DFT results

* Sr2MgS3 [Pnma], Mg migration by the interstitial mechanism, charge: 2, path: the easiest that leads in all three directions: r2SCAN on a learned potential's paths 3D migration barrier 1.22 eV
* (11-2)-oriented KGaCr2O8 surface [C2/m], top layer O, then O and 2 O: r²SCAN surface formation energy 0.30 J/m²
* Si-I, nearest-neighbor Cr_i–B_Si pair: r²SCAN (+1/0) thermodynamic transition level above the valence band edge -0.05 eV
* CsMgH3 [R-3m], Cu_Mg center, 6c site at fractional coordinates (0, 0, 0.38), chemical potentials from the compound's predicted decomposition products: r2SCAN with HSE06 band edges (remark: further charges may be stable) formation energy at the VBM for charge state +3 -1.10 eV, formation energy at the VBM for charge state +2 -0.46 eV, formation energy at the VBM for charge state +1 0.24 eV, formation energy at the VBM for charge state 0 2.57 eV, formation energy at the VBM for charge state -1 4.91 eV, formation energy at the VBM for charge state -2 9.57 eV
* (100)-oriented Sc4In3Al surface [P4/mmm], top layer half a plane of Sc, then In3Al: r²SCAN Sc magnetic moment (topmost sites, within atomic spheres) 0.48 μB
* CuPt-ordered InGaP2, O_P center, 3a site at (0, 0, 0.62): HSE06 (+1/0) thermodynamic transition level above the valence band edge 1.22 eV, (+1/0) thermodynamic transition level below the conduction band edge 0.27 eV, (0/-1) thermodynamic transition level above the valence band edge 1.27 eV, (0/-1) thermodynamic transition level below the conduction band edge 0.21 eV
* (001)-oriented stannite CuZn2InS4 surface [I-42m], top layer half a plane of Zn, then 2 S: r²SCAN surface formation energy 0.74 J/m²
* (001)-oriented Ba2NiF6 surface [I4/mmm], top layer half a plane of Ba, then F, from the bulk band edges: r2SCAN+U electron affinity (EA) 0.84 eV
* (110)-oriented spinel MnFe2O4 surface, top layer half a plane of Fe, then O: r2SCAN+U vertical relaxation of surface iron (negative towards the centre of the slab) -0.41 Å
* (110)-oriented Cd4Te3S surface [Pmn21], top layer Te, then Cd and Te, from the bulk band edges: r2SCAN+rVV10 ionization potential (IP) 5.66 eV
* Hf7ZrO16 [P1], interstitial Hf: DD-RSH-CAM (+4/+3) thermodynamic transition level above the valence band edge 4.63 eV, (+4/+3) thermodynamic transition level below the conduction band edge 2.32 eV
* (101)-oriented ZnGeN2 surface [I-42d], top layer half a plane of N, then Zn, from the bulk band edges: r²SCAN electron affinity (EA) 4.21 eV
* (001)-oriented AgCu2O2(SO4)2 surface [C2/m], top layer half a plane of AgO2, then S: r²SCAN O magnetic moment (topmost sites, within atomic spheres) 0.00 μB
* Ge1.5Si1.5N4 [P63/m], random alloy: r²SCAN mean separation between nearest-neighbor germanium and nitrogen atoms 1.83 Å, mean separation between nearest-neighbor silicon and nitrogen atoms 1.74 Å
* Y2CoC [Immm], (105) surface, ending in half a plane of Y over half a plane of CoC, half a plane of Y and Y: r2SCAN+rVV10 surface formation energy 1.34 J/m²
* diamond (C), Na_i center: DD-RSH-CAM (remark: further charges may be stable) spectral width of the emission at T = 300 K (h⁺ capture, initial q = 0) 0.71 eV